Computed values

## monoclinic PON (Cc)
r2SCAN results
lattice thermal conductivity along the a axis at 300 K from the Boltzmann transport equation with r2SCAN: 4.15 W/mK
lattice thermal conductivity along the b axis at 300 K (BTE, r2SCAN): 2.36 W/mK
c-axis lattice thermal conductivity at 300 K from the Boltzmann transport equation with r2SCAN: 4.38 W/mK
phonon mean-free-path at a normalised accumulated thermal conductivity of 0.5 at 300 K (Peierls–Boltzmann equation, r²SCAN): 3.5 nm
isotopically pure average lattice thermal conductivity at 300 K (r2SCAN, BTE): 3.64 W/mK
proportion of heat-carrying phonon scattering due to four-phonon interactions in an r2SCAN BTE calculation at 300 K: 26.0 %

## trigonal Cs3Sc(PO4)2 (P-3m1)
G0W0 from r²SCAN (with r²SCAN's spin-orbit coupling added) results
calculated lowest direct G₀W₀ quasiparticle gap including SOC: 7.74 eV
lowest direct bandgap relative to the fundamental bandgap (one-shot GW with spin-orbit interaction): 0.12 eV

## trigonal Sc2ZrN3 (P-3m1), (10-12) surface
r2SCAN results
surface formation energy: 1.47 J m⁻²

## orthorhombic Ca3Ta2Nb4O12 (Pmm2)
HSE06 results
calculated E_g (direct): 2.22 eV